Simulation summary

At the rev-vdW-DF2 level, a neutral Ba monovacancy (8-fold site) in Ba2Bi (I4/mmm) (30-atom cell) shows an average DOS within approximately ±0.4 eV of the Fermi level of 0.555 states/eV per atom.